Calculated properties

formula & space group & case & method & remark & result \\
\hline
gaseous Ti(SH) & - & name: (sulfanyl)titanium & r2SCAN-D4//ωB97X-D3(BJ) & the doublet is spin-contaminated, so the true gap may differ much & electronic energy of the doublet relative to the quartet 0.57 eV \\
W(NtBu)2(NMe2)2 adsorbed on amorphous HfO2 with 6.7 OH per nm² & - & molecular adsorbate, areal density 0.42 nm⁻² & r2SCAN+rVV10 & one small patch, and a learned potential made the glass; at best metastable, as a reacted form is lower in r2SCAN+rVV10 & shortest bond from adsorbate N to surface Hf 2.47 Å; shortest bond from adsorbate W to surface O 2.29 Å; largest change in W-N bond length on adsorption 0.148 Å; largest change in C-N bond length on adsorption 0.031 Å; largest change in C-H bond length on adsorption -0.012 Å \\
amorphous phase of InGaZnO$_4$ (270 K/ps quench) & - & Ga atom (bonded to 4 O; 2.78 Å from the defect) at an O vacancy (charge +2; the missing O was bonded to 3 In and 1 Ga; nearest metals In at 2.0 Å, In at 2.2 Å, Ga at 2.8 Å, In at 2.8 Å and In at 3.5 Å) & HSE06 on r2SCAN geometries & such values missed their lab check; a learned potential made the glass; the structure isn't a minimum in HSE06; includes a lasting rearrangement of the glass & quadrupole coupling C_Q of ⁷¹Ga 22.0 MHz \\
diamond cubic Si & - & O–vacancy complex (O$_{\mathrm{i}}$–Vac$_{\mathrm{Si}}$), spin state with total moment 0 μB for defect charge 0 and 1 μB for defect charge -1 & DFT-r2SCAN & - & mass-weighted displacement ΔQ between the charge states (0/-1) 1.75 amu^½ Å; largest displacement of an atom between the charge states (0/-1) 0.13 Å \\
gas-phase reaction NHNH → NHN + H & - & - & rev-vdW-DF2//PBE0-D3(BJ) & not checked against measurements & reaction enthalpy at 298 K 259.5 kJ/mol \\
Ta(NH$_2$)Br$_2$ adsorbed on the N-terminated (10$\bar{1}$1) surface of ε-TaN & - & - & RPBE//rev-vdW-DF2 & the same calculation in rev-vdW-DF2 missed its lab check & formation energy (against Ta(s), HBr(g), NH3(g) and H2(g)) -3.99 eV \\
F_O in amorphous In-Ga-Zn-O (In:Ga:Zn = 1:1:2) & - & mean over 3 sites with 1 In + 1 Ga + 2 Zn around the replaced O & DFT-HSE06 & a learned potential made the glass; not checked against measurements & reaction energy of filling the O vacancy (negative if favourable) (from ½F2, charge 0 when empty and +1 when filled, Fermi level at the conduction band minimum) -3.97 eV; reaction energy of filling the O vacancy (negative if favourable) (from ½F2, charge +2 when empty and +1 when filled, Fermi level at the conduction band minimum) -4.42 eV \\
adsorbate-free Mo(110) surface & - & ordered monolayer of the phosphonic acid C11H25O4P (R-PO(OH)2 → RPO3H* + ½ H2, R = 11-hydroxyundecyl), packing density 4.09 molecules/nm², 2 per supercell & rev-vdW-DF2 & this kind of calculation missed its lab check; such changes were mostly too negative & change in work function on coating -1.91 eV \\
Ti$_2$CN & #141 & H interstitial, lowest-energy site, H coordinated by 1 C & DFT-r2SCAN & - & shortest H-C distance 1.13 Å; distance of H from the nearest ideal C site 1.09 Å \\
tetragonal P42/nmc HfO$_2$ with Sn substituting 6.25% of the cations & - & film constrained in plane to the (111) net of the polar phase, biaxially strained by 0%, own lowest-energy orientation, alloy modeled by one Hf$_{30}$Sn$_2$O$_{64}$ SQS & r2SCAN+rVV10 & not checked against measurements; the tetragonal cell is distorted, and is tetragonal only on average & shortest edge of the pseudocubic cell 5.058 Å; middle edge of the pseudocubic cell 5.065 Å; longest edge of the pseudocubic cell 5.210 Å \\
Rh & Fm-3m & free-standing 0.22 nm thick (111) film, 1 atomic layer & DFT-r2SCAN & magnetic here, unlike the bulk, perhaps spuriously & density of states at the Fermi level 1.84 states/(eV atom) \\
bare Ru(0001) versus methylated amorphous SiO2 (a model of SiOCH), with 2.8 Si-CH3 and 1.4 OH per nm² & - & initial uptake of tricarbonyl(trimethylenemethane)ruthenium after the inhibitor 1,2,4-triazole (100 Pa; a layer with a one-molecule gap in each cell wherever it stays), precursor at 10 Pa & transition-state theory on r2SCAN+rVV10 (no better than guessing on published processes) & this method missed its lab check on sticking probabilities; first steps on ideal surfaces, not a film's selectivity; one patch of a glass that a learned potential made; the limits are for a further step that takes 1 s or no time; the slab may have a lower form; this approach missed its lab check on selectivity; uptake on Ru(0001) is rough; uptake on SiOCH may be too low & lower limit of log10 of the uptake rate on Ru(0001) over that on SiOCH (250 °C) 9.7; lower limit of log10 of the uptake rate on Ru(0001) over that on SiOCH (350 °C) 8.9; upper limit of log10 of the uptake rate on Ru(0001) over that on SiOCH (250 °C) 11.1; upper limit of log10 of the uptake rate on Ru(0001) over that on SiOCH (350 °C) 12.2 \\
GaN(10-10), with one OH on each top Ga and one H on each top N & - & surface O atom (bonded to H and Ga; accepting an H bond from N; level with the surface's top heavy atom; one of 6 alike) & r2SCAN on r2SCAN+rVV10 geometries & - & Bader charge of O (ground state) -1.28 e; Bader charge of O (with the core hole, counting its charge) -0.83 e \\
wet-etch step in which aqueous HF$_2$⁻ breaks the Si-O bond of SiF$_2$-O in a SiF$_2$O(SiH$_2$O) ring model of strained SiO$_2$ & - & 3 added explicit waters, c(etchant) = 1 mol/L, along the associative path & PBE0-D3(BJ)/SMD//B3LYP-D4 & this method missed its lab check; the change with temperature is unreliable & log10 of the Eyring rate per bond in s⁻¹ (80 °C, 1 mol/L of etchant) 6.4 \\
YPd & #63 & monocrystalline with (101) top facet, current flow along [10$\bar{1}$], zero surface specularity & r2SCAN + a Boltzmann size-effect model & not checked against measurements; its bulk resistivity comes from a calculation that missed its lab check & thin-film resistivity at 295 K (5 nm thick) 26.4 μΩ cm; thin-film resistivity at 295 K (10 nm thick) 19.7 μΩ cm; thin-film resistivity at 295 K (20 nm thick) 16.0 μΩ cm \\
wurtzite GaN with La on 16.7% of the cation sites & - & (0001) film at 0% biaxial strain, one quasi-random Ga40La8N48 cell & DFT-PBEsol & the same calculation in r2SCAN+rVV10 missed its lab check & optical permittivity perpendicular to c 6.81; optical permittivity along c 6.91 \\
reaction Al(C2H5)(hfac)* → Al(C2H5)* + hfac* on Al-terminated θ-CuAl2(001) & - & hfac: hexafluoroacetylacetonate & r2SCAN+rVV10//rev-vdW-DF2 & the same calculation in rev-vdW-DF2 missed its lab check; no saddle was found on the path & energy of the proposed path's top above the adsorbed reactant 1.21 eV \\
Zr$_2$Ag & #139 & r2SCAN-optimized geometry & DFT-r2SCAN & - & mean Fermi velocity 5.16 ×10⁵ m/s \\
[Hf(C$_5$H$_7$O$_2$)(OH)$_3$(H$_2$O)] dissolved in water & - & distorted octahedral, singlet, ligand bound by 2 carbonyl O; ligand, in any protonation state: acetylacetonate & B3LYP-D4/C-PCM with no outer waters & - & bond length from Hf to the ligand's carbonyl O 2.173 Å; shortest bond length from Hf to hydroxide 2.015 Å; longest bond length from Hf to hydroxide 2.021 Å; bond length from Hf to water 2.355 Å \\
neon–bromine neutral-atom pair in isolation & - & lowest state found, referenced to the free atoms & scalar-relativistic CCSD(T) & not checked against measurements & interaction energy (2.8 Å apart) 0.054 eV \\
elementary step P2_ads → 2 P_ads at the Si-terminated NbSi$_2$(10$\bar{1}$2) surface & - & - & RPBE//rev-vdW-DF2 & not checked against measurements; the surface itself rearranges & reaction energy (each species adsorbed separately) -0.28 eV \\
gaseous Ru(allyl)I(CO)2⁻ & - & doublet, anion of: (allyl)dicarbonyliodoruthenium & ωB97X-D3(BJ) & - & Hirshfeld charge on the Ru atom 0.20 e; Hirshfeld charge on the allyl ligand -0.33 e; Hirshfeld charge on the I atom -0.47 e; Hirshfeld charge on each carbonyl ligand -0.20 e; Hirshfeld spin population on the Ru atom 0.74; Hirshfeld spin population on the allyl ligand 0.08 \\
subsurface interstitial O under the Cu(111) surface & - & 2.0 O atoms/nm², most stable site 2.15 to 4.3 Å deep & r2SCAN+rVV10 on rescaled rev-vdW-DF2 geometries & the same calculation in rev-vdW-DF2 missed its lab check on pure metals & absorption energy (O taken from gaseous H2O minus H2, negative if exothermic) 2.42 eV; energy relative to O on the surface 1.82 eV \\
gaseous SiCpCl3 & - & name: trichloro(cyclopentadienyl)silane & ωB97X-D3(BJ) & - & zero-point energy 2.462 eV \\